First-principles data

At the HSE06 level, Sr3ZnN2O (P4/mmm) (on the lattice of Ba3ZnN2O) shows a mean distance to the nearest neighbour of 2.250 Å and a mean distance from the Sr site to its first shell of neighbours of 2.826 Å. At the HSE06 level, La2P2PdPt (No. 187) ((0001) in-plane biaxial strain of +1%) shows a lowest optical phonon at the zone centre (negative if imaginary) of 74.27 cm⁻¹. At the HSE06 level, BaFGaSi (No. 129) (in the BaAlSiF lattice) (remark: doubtful) shows a density of states within about 0.2 eV of the Fermi level of 0.081 states/eV per atom. According to r2SCAN, CuIr2Ti (No. 139) has a density of 14.88 g/cm³, a mean distance to the nearest neighbour of 2.656 Å, a lattice constant a of 3.944 Å, a lattice constant c of 7.116 Å and a mean distance from the Ti site to its 12 nearest neighbours of 2.700 Å. At the HSE06 level, CdZnS2 (R3m) (+3% shear strain between [0001] and [11-20]) shows a computed smallest direct gap of 2.369 eV, an energy relative to the unstrained cell of 1.296 meV/atom and a shear stress of 0.611 GPa. According to r2SCAN, RuTa4W (No. 123) has a lattice constant a of 3.203 Å, a lattice constant c of 9.833 Å, a density of 16.61 g/cm³ and a mean distance to the nearest neighbour of 2.767 Å. According to r2SCAN, N4Sc2SnZn (No. 82) (remark: doubtful) has a hole mass (harmonic mean over directions) of 2.284 m_e. According to PBEsol, AgAuCu2Sn8 (No. 139) has a density of states within about 0.4 eV of the Fermi level of 0.443 states/eV per atom. At the LDA level, 1T-ZrTe2 (P-3m1) (+3% uniaxial strain along [11-20]) (remark: without LO-TO splitting) shows a highest zone-center phonon of 218 cm-1. At the MACE-MPA-0 (machine-learned potential) level, As2BaO8Zr (No. 12) shows a formation energy of -2.3 eV/atom. According to PET-MAD-S 1.6 (machine-learned potential), NaK2F3 (I4/mmm) has a bulk modulus of 37 GPa. At the r2SCAN+D3(BJ)-ATM level, AuRbSeTe2 (No. 15) shows a hole mass (harmonic mean over directions) of 0.631 m_e. At the HSE06+D3(BJ) level, BiAsSe (C2/m) (at 1 GPa) (remark: without LO-TO splitting) shows a highest zone-center phonon of 231 cm-1. At the LDA level, Cs2Cu2SeTe (No. 6) shows a highest zone-centre vibration of the computed cell of 329.2 cm⁻¹. According to BEEF-vdW, Bi3Sr2 (No. 12) has a density of states within about 0.4 eV of the Fermi level of 0.456 states/eV per atom. At the r2SCAN+rVV10 level, HfSb4Y4Zr3 (No. 12) shows a formation energy of -0.9 eV/atom.